Calculated properties

Ga3AlBAs5 in Cm, #8, Ga-site Fe (Fe_Ga) (site 2 of 3), 1 out of 15 by sX-LDA → total magnetic moment per cell 3 Bohr magnetons, maximum local spin moment 3.773 Bohr magnetons
MgHfO3 in R-3 by r²SCAN+D3(BJ) → theoretical band gap 5.62 eV
YbAgGe in P-62m, #189 by DFT-LDA → heat of formation -0.62 eV atom⁻¹
SnSi5C6 in C222, #21, C-site P (P_C) (next to 4 Si), 1 out of 12 by r2SCAN meta-GGA (remark: doubtful) → substitutional energy 2.06 eV
Pd2CuAs in Fm-3m by rVV10 → DOS near E_F (about ±0.4 eV) 0.451 states/eV per atom
CuIrGeS4 in Imma, #74, neutral S on the Ir site (S_Ir), 28-atom simulation cell by HSE06 hybrid DFT → theoretical width of the largest electronic gap close to E_F 0.441 eV, theoretical E_LUMO − E_HOMO 0.000 eV
Ruddlesden-Popper Ba2ZrO4 in I4/mmm, W substituting for Zr, 1 in 5 by HSE06 hybrid DFT (remark: doubtful: it includes the strain energy of another functional's geometry) → substitutional energy 5.43 eV
Sc2TiNbGe2 in P-4m2 by WC → DOS near E_F (about ±0.4 eV) 0.771 states/eV per atom
Ru2Ni2Cu3(11-20) in R3m, #160, film thickness 3.9 Å by DFT (PBEsol) → work function Φ 4.55 eV
LiCu3MnSe4 in P-43m, #215, Mn-site Cr (Cr_Mn), 1 out of 4 by DFT (PBEsol) → DOS near E_F (about ±0.4 eV) 0.411 states/eV per atom, DOS spin polarization near E_F 85.36 %, total magnetic moment per cell 11 Bohr magnetons, maximum local spin moment 3.206 Bohr magnetons
Bi2O2Te in I4/mmm, Pd substituting for Bi, 1 in 10 by DFT (PBEsol) → DOS near E_F (about ±0.4 eV) 0.248 states/eV per atom
In6P4AsSb in C2, #5, neutral P-site vacancy (V_P) (site 2 of 4), 36-atom simulation cell, with respect to the elemental phases by r2SCAN meta-GGA → E_form 2.69 eV
Hf2Ir5Pt in Pbam by HSE06 hybrid DFT → DOS near E_F (about ±0.4 eV) 0.360 states/eV per atom
TaRu3Ge2, (101) film, about 11 Å thick (on the ordered crystal's own axes) by optB88-vdW → work function Φ 4.85 eV
Y2Rh3Au in R-3m, #166 by r2SCAN meta-GGA → lattice parameter a 5.390 Å, unit-cell edge length c 13.06 Å
Sc2ZnN in Cmcm by DFT (PBEsol) → cell volume per atom 14.7 A^3/atom
CoPdZn6 in P4/mmm, #123 by HSE06 hybrid DFT → DOS near E_F (about ±0.4 eV) 0.337 states/eV per atom
CaLa2Pt2 in P4/mbm, #127 by MACE-MPA-0 (machine-learned potential) → heat of formation -0.99 eV atom⁻¹
ordered LaAs0.5Sb0.5 in R-3m, #166, As-site P (P_As), 1 out of 7 by r2SCAN meta-GGA → substitutional energy 0.13 eV
Ti2TaMo3(11-20) in P3m1, #156, film thickness 4.5 Å by HSE06 hybrid DFT → DOS near E_F (about ±0.2 eV) 1.210 states/eV per atom
Ru2GaB in C2/c, #15, Ru-site Pt (Pt_Ru), 1 out of 12 by r2SCAN meta-GGA → lattice parameter a 2.960 Å, unit cell dimension b 10.91 Å, unit-cell edge length c 5.896 Å, ⟨d_NN⟩ (dopant site, 3-fold coordination) 2.271 Å, relative change in mean atomic volume 0.803 %
Hf3ZrN in Pm-3m, #221, N-site C (C_N), 1 out of 8 by r2SCAN meta-GGA → lattice parameter a 4.517 Å, ⟨d_NN⟩ (dopant site, 6-fold coordination) 2.280 Å, relative change in mean atomic volume 0.510 %
ZrVS2Se2 in P2/m by r²SCAN+D3(BJ) → heat of formation -1.26 eV atom⁻¹
Sr2Pt2Sn in C2/c by rev-vdW-DF2 (remark: doubtful: it includes the strain energy of another functional's geometry) → heat of formation -0.83 eV atom⁻¹
HfTa3C2 in P6_3/mmc, #194, neutral O in an interstitial position (O_i), 48-atom simulation cell, with respect to the elemental phases by SOGGA (remark: doubtful: it includes the strain energy of another functional's geometry) → E_form -4.96 eV
Ti3Ni2Si4 in C2/m by r2SCAN meta-GGA → DOS near E_F (about ±0.2 eV) 0.466 states/eV per atom
C11b Cr2Al in I4/mmm, W substituting for Cr, 1 in 18 by HSE06 hybrid DFT → substitutional energy -0.42 eV
Ti6PdAu in Pm-3, #200, Pd-site Cu (Cu_Pd), 1 out of 4 by MS-PBEl → DOS near E_F (about ±0.4 eV) 1.148 states/eV per atom
Mg4Y5Zn in P4/mmm, Ca substituting for Y (site 2 of 3), 20% Ca by r2SCAN meta-GGA → lattice parameter a 3.722 Å, unit-cell edge length c 19.70 Å, ⟨d_NN⟩ (dopant site, 14-fold coordination) 3.616 Å, relative change in mean atomic volume 2.350 %
BeZn4Te5 in R3m, #160, Zn-site Ga (Ga_Zn) (site 3 of 4), 1 out of 16 by r2SCAN meta-GGA (remark: doubtful: the moment doesn't fit the electron count, so bands are partly filled on this k-mesh) → total magnetic moment per cell 0.556 Bohr magnetons, maximum local spin moment 0.138 Bohr magnetons
VPdAu(110) in I4mm, #107, film thickness 7.8 Å by MACE-MPA-0 (machine-learned potential) → surface formation energy 1.48 J/m2
ordered MoS0.5Te1.5 in Pmn2_1, #31, sheet, 1-layer slab by GW (G0W0 from HSE06) → theoretical minimum direct band gap 1.986 eV